DFT results

| Compound | Space group | Theory | Result |
|---|---|---|---|
| Tm2GaSiSe4 | P-3m1 | DFT-HSE06 | ρ 5.61 g/cc; energy relative to competing phases 75 meV/atom |
| CuAlSi2As4 | Pmn21 | DFT-r2SCAN | net magnetization 0.00 μ_B/atom |